Computed values

zinc-blende ZnSe (F-43m) was studied in r2SCAN meta-GGA, where its computed energy gap equals 1.9 eV. Measurements on it find a band gap of 2.6 eV (0 K). TaMoW2CN3 (No. 156) was studied in HSE03, where its computed energy gap equals 0.0 eV. Na2GeO3 (Cmc21) was studied in mBJ, where its computed energy gap equals 6.0 eV. Within WC, Nb3CS2 (No. 164) is found to have a computed energy gap of 0.0 eV.